Calculated properties

Task: estimate the ωB97X-D3(BJ) result for gaseous Zr(OMe)3(OSiMe3) (name: trimethoxo(trimethylsiloxo)zirconium).
Answer: minimum center–ligand bond length r(Zr–O) 1.929 Å, maximum centre-to-ligand Zr–O distance 1.949 Å, smallest oxygen–zirconium–oxygen angle 109 deg and largest oxygen–zirconium–oxygen bond angle 110 deg